DFT results

Crystal  Space group  System  Theory  Result
Zn2Ir4FeTi  P4/mmm, no. 123  193Ir Mössbauer effect  r²SCAN  chemical isomer shift of Ir relative to iridium metal -0.31 mm/s
CuPSe3  P42/mnm, no. 136  -  HSE06  calculated E_g^dir 1.54 eV; calculated band gap with SOC 1.47 eV
Sr3CeNp2N6  C2/m  -  r²SCAN  E_f -1.39 eV atom⁻¹
CoSO4  Pmn21, no. 31  -  r2SCAN+U  average volume of cobalt atoms by Bader partitioning 9.7 Å³; average volume of sulfur atoms by Bader partitioning 3.4 Å³; average volume of oxygen atoms by Bader partitioning 13.0 Å³
Ru2Ca2CAs2  C2/m, no. 12  -  r²SCAN  interband contribution to ε_2 at 3 eV 9.6; interband contribution to ε_2 at 5 eV 7.2
LaCuZn2Ga  Imm2  -  r²SCAN  interband contribution to ε_2 at 3 eV 8.0; interband contribution to ε_2 at 5 eV 7.8
Pb2Rb3Br3Cl4  Imm2, no. 44  -  r2SCAN+rVV10 shifted to the HSE06 gap  n(0) 1.88; electronic contribution to the dielectric constant 3.54; real part of the complex refractive index at 589 nm 1.98; double refraction at long wavelengths 0.110; birefringence at 589 nm 0.165; Abbe number 11
Ti12InGa3  Pmmm  -  r²SCAN  E_f -0.29 eV atom⁻¹